{"compound": "La3ZnN (lanthanum zinc nitride)", "space_group": "R-3c", "method": "r²SCAN+rVV10", "average Bader charge of La [e]": 1.19, "average Bader charge of Zn [e]": -1.75, "average Bader charge of N [e]": -1.84}